DFT results

[r²SCAN+rVV10] PaRbPo3 in #194: electrons per atom (filled shells, Po 6p) = 4.3, band centre from the Fermi level (filled shells, Po 6p) = -2.22 eV
[r²SCAN+rVV10 shifted to the HSE06 gap] SnS in #87: refractive index at 589 nm (across c) = 3.78, refractive index at 589 nm (along c) = 3.12; vs observed: SnS (orthorhombic): refractive index = 3.6 (single crystal, infrared, extrapolated to zero wavelength, excluding lattice and free-carrier parts, infrared reflection)
[r2SCAN] ordered YGe0.25Si0.75 in #25: unscreened plasma energy of free electrons = 3.75 eV, least unscreened plasma energy over polarisations = 1.94 eV, lowest plasmon = 14.94 eV, sunlight absorbed by an opaque piece = 52 %, daylight through a 10 nm film = 33 %, width of hyperbolic range = 0.43 eV
[r2SCAN] Sn2Au2Ca in #12: elastic constant (C44) = 26.2 GPa, elastic constant (C55) = 19.9 GPa, elastic constant (C66) = 12.6 GPa, elastic constant (C15) = -2.5 GPa, elastic constant (C25) = 3.0 GPa, elastic constant (C35) = -20.3 GPa
[HSE06] La2PbS4 in #122: calculated least direct gap = 3.07 eV, calculated band gap with spin-orbit coupling = 2.53 eV, calculated least direct gap with spin-orbit coupling = 2.80 eV
[r2SCAN] Al2PtBa in #166: permittivity at 633 nm (ε1) = -3.4, permittivity at 633 nm (ε2) = 7.1
[r2SCAN] SnPd4MgSc2 in #166: width of hyperbolic range = 0.00 eV, mean interband ε2 from 800 to 2500 nm = 39
[r2SCAN] TaV2Sb in Ama2: quadrupole coupling size (Sb) = 34.6 MHz, highest NQR line (Sb) = 10.2 MHz